Computed values

According to r2SCAN, tetragonal TiVIr₆ (P4/mmm, No. 123) has a product of resistivity and electron mean free path along the least favourable axis of 12.4 ×10⁻¹⁶ Ω m².
At the r2SCAN level, monoclinic Sr₂Rh₂Al₃ (C2/m, No. 12) shows a product of resistivity and electron mean free path along the least favourable axis of 35.6 ×10⁻¹⁶ Ω m².
At the r2SCAN+rVV10 level, rhombohedral BaSr₂Zn₂Ga₂ (R3̄m, No. 166) shows a product of resistivity and electron mean free path along the least favourable axis of 46.4 ×10⁻¹⁶ Ω m² and a degree of spin polarization of the current of 7 %.
According to r2SCAN, Sc2MgCo2 (Immm) has a product of resistivity and electron mean free path along the least favourable axis of 38.2 ×10⁻¹⁶ Ω m².
At the r2SCAN level, monoclinic RaMg₃Pb₂ (C2/m, No. 12) shows a product of resistivity and electron mean free path along the least favourable axis of 76.5 ×10⁻¹⁶ Ω m².
According to r2SCAN, tetragonal Hf₂ZrZn (P4/mmm, No. 123) has a product of resistivity and electron mean free path along the least favourable axis of 22.0 ×10⁻¹⁶ Ω m².
According to r2SCAN, orthorhombic PdAu (Pmma, No. 51) has a product of resistivity and electron mean free path along the least favourable axis of 16.1 ×10⁻¹⁶ Ω m².
According to r2SCAN+rVV10, monoclinic Y₄SbAs₂Te (P2/m, No. 10) has a product of resistivity and electron mean free path along the least favourable axis of 30.5 ×10⁻¹⁶ Ω m².
At the r2SCAN level, orthorhombic Sc₆BiP₄ (Cmcm, No. 63) shows a product of resistivity and electron mean free path along the least favourable axis of 108 ×10⁻¹⁶ Ω m².
According to r2SCAN, orthorhombic Ti₃Ir₂Zn₂ (Cmmm, No. 65) has a product of resistivity and electron mean free path along the least favourable axis of 32.9 ×10⁻¹⁶ Ω m².
At the r2SCAN level, Ti2WPt (P4/mmm) shows a product of resistivity and electron mean free path along the least favourable axis of 23.2 ×10⁻¹⁶ Ω m².
At the r2SCAN level, tetragonal La₂Ag₃ZnGa₄ (P4̄m2, No. 115) shows a product of resistivity and electron mean free path along the least favourable axis of 19.9 ×10⁻¹⁶ Ω m².
According to r2SCAN, tetragonal UGeS (P4/nmm, No. 129) has a product of resistivity and electron mean free path along the least favourable axis of 512 ×10⁻¹⁶ Ω m².
According to r2SCAN, tetragonal Fe₅Si (P4/mmm, No. 123) has a product of resistivity and electron mean free path along the least favourable axis of 12.3 ×10⁻¹⁶ Ω m² and a degree of spin polarization of the current of 59 %.
According to r2SCAN, tetragonal TiNbRhAu (P4mm, No. 99) has a product of resistivity and electron mean free path along the least favourable axis of 11.0 ×10⁻¹⁶ Ω m² and a degree of spin polarization of the current of 3 %.
At the r2SCAN level, tetragonal AuBe₁₂ (I4/mmm, No. 139) shows a product of resistivity and electron mean free path along the least favourable axis of 15.4 ×10⁻¹⁶ Ω m².
At the r2SCAN level, rhombohedral CaNi₈In₃ (R3m, No. 160) shows a product of resistivity and electron mean free path along the least favourable axis of 51.5 ×10⁻¹⁶ Ω m².
According to r2SCAN, Er3Cu4Ge4 (Immm) has a product of resistivity and electron mean free path along the least favourable axis of 46.4 ×10⁻¹⁶ Ω m².
According to r2SCAN, Sc4Ag3Zn (P4/mmm) has a product of resistivity and electron mean free path along the least favourable axis of 18.1 ×10⁻¹⁶ Ω m².
According to r2SCAN, Fe4Co3 (R3m) has a product of resistivity and electron mean free path along the least favourable axis of 11.0 ×10⁻¹⁶ Ω m² and a degree of spin polarization of the current of 77 %.
According to r2SCAN, tetragonal Y₂MgAu₃Ga₄ (P4̄m2, No. 115) has a product of resistivity and electron mean free path along the least favourable axis of 19.4 ×10⁻¹⁶ Ω m².
At the r2SCAN level, tetragonal CaIr₄P₃ (P4/mmm, No. 123) shows a product of resistivity and electron mean free path along the least favourable axis of 30.3 ×10⁻¹⁶ Ω m².
According to r2SCAN, LaPt2Zn (R-3m) has a product of resistivity and electron mean free path along the least favourable axis of 30.9 ×10⁻¹⁶ Ω m².
At the r2SCAN level, Mg5Zn3 (I4/mmm) shows a product of resistivity and electron mean free path along the least favourable axis of 10.2 ×10⁻¹⁶ Ω m².